r2SCAN predicts that Fe5Ni4Si3 (Imm2, orthorhombic) (Imm2 ordered phase, 83% dissimilar pairs) (remark: doubtful: it includes the strain energy of another functional's geometry) has an E_rel (reference: Imm2 ordering, 67% unlike pairs) of 165.4 meV atom⁻¹.